Formula, Space group, System, Method, Remark, Formation energy per atom [eV atom⁻¹], measured
CdGeBr4, C2/m, "sheet, 1 layer", rev-vdW-DF2, -, -0.89, -
In2TeSe, "R-3m, No. 166", -, OFR2, -, -0.43, -
Pd2PTe3, "P-3m1, No. 164", -, r2SCAN-L, doubtful: it includes the strain energy of another functional's geometry, -0.16, -
Cu3Ag2Pt, "Pmmm, No. 47", -, DFT-r2SCAN, -, 0.07, -
CoMgGe, "P4/nmm, No. 129", -, DFT-r2SCAN, -, -0.22, -
Ag2SiS3, "P2_1/c, No. 14", -, PET-OMat-S (machine-learned potential), -, -0.38, -
In6PAs5, Cm, -, PBEsol+D3(BJ), doubtful: it includes the strain energy of another functional's geometry, -0.12, -
4Ha-tantalum diselenide, -, "sheet, thickness 1 layer", rVV10, -, -0.63, -
CrMnSe4, P2/m, -, DFT-HSE06, doubtful: it includes the strain energy of another functional's geometry, -0.57, -
Ta5S8, C2/m, -, AM05, doubtful: it includes the strain energy of another functional's geometry, -1.05, -
TaNb2Ge6, C222, -, DFT-PBEsol, -, -0.41, -
Sn2AuCu2Ag, "Cmcm, No. 63", -, PET-OMat-S (machine-learned potential), -, -0.04, -
Cu2Pd7, "P-31m, No. 162", -, DFT-HSE06, -, -0.10, -
Sr3As2, Immm, -, DFT-PBEsol, -, -1.02, Sr3As2 (phase not stated): formation enthalpy -147.3 kcal/mol (298 K)
Au3Ag2Sn3, P63/mcm, -, DFT-r2SCAN, -, -0.04, -
BaIrAs2, Cmcm, -, PET-OMat-S (machine-learned potential), -, -0.70, -
Ti5SbP2, "I4/mcm, No. 140", -, rMS-RPBEl, doubtful: it includes the strain energy of another functional's geometry, -1.01, -
FeZr3N, "Cmcm, No. 63", -, DFT-r2SCAN, -, -0.82, -
Ti4HF7, "P-43m, No. 215", -, DFT-PBEsol, -, -2.36, -
Zn3MgC4N8, "R-3m, No. 166", -, DFT-HSE06, -, -0.18, -
AuPt3La4Ge8, "Cm, No. 8", -, PET-MAD-S 1.6 (machine-learned potential), -, -0.91, -
Zn2HgS3, "R3m, No. 160", -, SevenNet-0 (machine-learned potential), -, -0.55, -
Ga4Sc2La, "Immm, No. 71", -, PET-MAD-S 1.6 (machine-learned potential), -, -0.72, -
Pt3S2Se2Te2, "Cm, No. 8", -, DFT-r2SCAN, doubtful: it includes the strain energy of another functional's geometry, -0.39, -